DFT results

monoclinic NbVB8 (C2/m) | PBEsol (remark: doubtful: it relaxed to a cell whose proportions differ from the given one's by over 8%) | mean density of states in a window of roughly ±0.4 eV centred on EF: 0.300 states/eV per atom | VRH shear modulus G: 209.7 GPa | Young's modulus (Voigt–Reuss–Hill average): 495.1 GPa | max. Γ phonon freq. (computed cell): 890.2 cm-1 | enthalpy of mixing ΔH_mix from the Immm end members VB4 and NbB4: 29.62 meV/atom | ν (Hill average): 0.181
zinc-blende MgSe (F-43m), +2.25% biaxial strain in the (111) plane, other dimensions held | GLLB-SC | computed band-gap energy: 4.7 eV [measured: unstrained MgSe (zinc blende, F-43m): band gap = 4.05 eV (300 K)]
cubic TiNi2 (Fd-3m) | EAM (force field) | K0: 144 GPa
Pd (Fm-3m), -0.8% biaxial strain in the (110) plane | EAM (force field) | strain energy: 1.372 meV/atom | half-trace of the in-plane stress tensor (compression negative): -1.863 GPa
hexagonal Ta3RuN4 (P-6m2) | rev-vdW-DF2 | formation enthalpy: -0.8 eV per atom
LuNi4Sn (F-43m) | PBEsol+DMFT | largest long-lived d-shell local moment in the paramagnetic state: 0.102 μ_B | largest instantaneous d-shell magnetic moment: 1.012 μ_B | mass enhancement m*/m: 1.456
In3Al2N4As (R3m), -2% biaxial strain in the (10-10) plane | WC | mean density of states in a window of roughly ±0.2 eV centred on EF: 0.053 states/eV per atom
trigonal MgZn7S2O6 (P3m1) | DD-RSH-CAM | computed band-gap energy: 4.0 eV
rhombohedral Si4GePd3 (R3) | PBEsol (remark: without LO-TO splitting) | highest optical phonon frequency at Γ: 287 cm-1
trigonal Pb3SSeTe (P3m1) | PBEsol | wavenumber of the lowest-lying optical phonon at the Brillouin zone centre (negative if imaginary): 42.65 cm-1 | phonon thermal conductivity perpendicular to the c-axis at 300 K: 1.032 W/(m·K) | lattice contribution to the c-axis thermal conductivity at 300 K: 1.153 W/(m·K)
monoclinic Ca6SeS5 (C2/m) | PBEsol | computed band-gap energy: 2.1 eV
SrS2 (I4/mcm), at 1.5 GPa | PET-MAD-S 1.6 (machine-learned potential) | cell volume per atom: 23 Å³/atom
rhombohedral Ba2AgN (R3m) | PET-OMat-S (machine-learned potential) | cell volume per atom: 30 Å³/atom
tetragonal Cs6AgAu3I2 (I4mm) | SCAN (remark: doubtful: it includes the strain energy of another functional's geometry) | formation enthalpy: -0.8 eV per atom
BC8 silicon, (111)-plane biaxial strain: -1% | LAK | strain energy: 2.617 meV/atom | half-trace of the in-plane stress tensor (compression negative): -2.216 GPa
rhombohedral InAlP2 (R3m), +3% equibiaxial strain in (11-20), other strain components zero | r2SCAN | static dielectric constant κ: 12